DFT results

Calculations on Ti3TaN (Pm-3m) with HISS+SOC yield a volume of 14.2 Å^3/atom.